CaNi3B [P4mm] (on the lattice of CaPt3B) was studied in DFT-r2SCAN (remark: doubtful: a control may not isolate what it is meant to, or may not be quite as described), where its d_avg (Ni site to first-shell neighbours) equals 2.043 Å.